DFT results

formula  case  functional  remark  result
amorphous HfO2 with an OH density of 6.7 nm⁻² and an adsorbed O-Ru(cymene)(chd·H)* left by O-H* + Ru(cymene)(chd)  reaction Ru(cymene)(chd·H)* + H2 → Ru(chd·H)(H2)* + cymene (with the co-reactant's H-H bond parted), 1.19 nm² cell, gas at 10 Pa  transition-state theory on ωB97M-V//r2SCAN+rVV10  not checked against measurements; a lower path may exist; a structure isn't fully relaxed; crowded by its periodic images; one patch of a glass that a learned potential made; the saddle may be that of another motion; with estimated vibrations  log10 of the net rate per site in s⁻¹ at 150 °C, ignoring competing reactions -11.3; log10 of the net rate per site in s⁻¹ at 250 °C, ignoring competing reactions -8.4; log10 of the net rate per site in s⁻¹ at 350 °C, ignoring competing reactions -6.4; log10 of the net rate per site in s⁻¹ at 450 °C, ignoring competing reactions -4.9
bare Cu(111)  reaction [C6H6N]* + NiCp2 → C5H5* + [C6H6N]Ni(C5H5) (NiCp2 = bis(cyclopentadienyl)nickel) at a full inhibitor layer of aniline (bound by aniline → C6H6N* + ½ H2; 5.4 per nm²), 1.48 nm² cell, gas at 10 Pa  transition-state theory on rev-vdW-DF2//r2SCAN+rVV10  not checked against measurements; a surface atom is drawn up, over an unknown barrier; from a constrained structure, not a true saddle; the final products' energy is unknown; with estimated vibrations  log10 of the net rate per site in s⁻¹ at 150 °C, ignoring competing reactions -29.9; log10 of the net rate per site in s⁻¹ at 250 °C, ignoring competing reactions -24.1; log10 of the net rate per site in s⁻¹ at 350 °C, ignoring competing reactions -20.1
amorphous SiO2 with 4.1 OH per nm²  reaction O-H* + Ru(EtCp)2 → O-Ru(EtCp)* + EtCpH (Ru(EtCp)2 = bis(ethylcyclopentadienyl)ruthenium) at a full inhibitor layer of bis(dimethylamino)dimethylsilane (bound by SiMe2(NMe2)2 + H* → SiC4H12N* + C2H7N; 2.1 per nm²), less one molecule per cell,, 1.45 nm² cell, gas at 10 Pa  transition-state theory on r2SCAN+rVV10  not checked against measurements; one patch of a glass that a learned potential made; the reference layer relaxed to a lower form; the slab has a lower form; with estimated vibrations  log10 of the net rate per site in s⁻¹ at 150 °C, ignoring competing reactions -21.1; log10 of the net rate per site in s⁻¹ at 250 °C, ignoring competing reactions -16.6; log10 of the net rate per site in s⁻¹ at 350 °C, ignoring competing reactions -14.2
bare W(110)  reaction Hf(NEtMe)4 → C12H31HfN4* + H* (by C-H scission; Hf(NEtMe)4 = tetrakis(ethylmethylamido)hafnium) at a full inhibitor layer of butanethiol (bound by BuSH → C4H9S* + ½ H2; 6.1 per nm²), less one molecule per cell,, 1.48 nm² cell, gas at 10 Pa  transition-state theory on rev-vdW-DF2//r2SCAN+rVV10  not checked against measurements; a higher saddle may lie on the way; assumes that the H is carried off; the reference layer relaxed to a lower form; with estimated vibrations  log10 of the net rate per site in s⁻¹ at 150 °C, ignoring competing reactions -29.9; log10 of the net rate per site in s⁻¹ at 250 °C, ignoring competing reactions -25.6; log10 of the net rate per site in s⁻¹ at 350 °C, ignoring competing reactions -22.6